ωB97X-D3(BJ) predicts that the gas-phase protolysis Ru(C2H5)Cp(CO)2 + HBr → Ru(C2H5)Br(CO)2 + CpH has a Ru-C distance (reacting bond in the first reactant) of 2.25 Å, a Ru-C Mayer bond order (reacting bond in the first reactant) of 1.82, a Hirshfeld charge on the Ru in the first reactant of 0.33 e, a H-Br distance (reacting bond in the second reactant) of 1.42 Å and a H-Br Mayer bond order (reacting bond in the second reactant) of 0.99.

ωB97X-D3(BJ) predicts that the product complex of the gas-phase protolysis Ru(dmpd)2 + N2H4 → Ru(NH2NH)(dmpd) + Hdmpd (singlet; Hdmpd: 2,4-dimethyl-1,3-pentadiene, dmpd: 2,4-dimethylpentadienyl) has a Ru-C distance (bond that the reaction breaks) of 2.16 Å, a Ru-C Mayer bond order (bond that the reaction breaks) of 2.27, a H-N distance (bond that the reaction breaks) of 2.07 Å, a H-N Mayer bond order (bond that the reaction breaks) of 0.00, a Ru-N distance (bond that the reaction forms) of 2.10 Å and a Ru-N Mayer bond order (bond that the reaction forms) of 0.85.

ωB97X-D3(BJ) gives the transition state of the gas-phase protolysis Ru(CH3)Cp(CO)2 + CH3OH → Ru(CH3O)Cp(CO)2 + CH4 (singlet pathway, elementary step 2 of 2) a Ru-C distance (bond that the reaction breaks) of 3.64 Å, a Ru-C Mayer bond order (bond that the reaction breaks) of 0.03, a H-O distance (bond that the reaction breaks) of 2.91 Å, a H-O Mayer bond order (bond that the reaction breaks) of 0.00, a Ru-O distance (bond that the reaction forms) of 2.45 Å and a Ru-O Mayer bond order (bond that the reaction forms) of 0.07.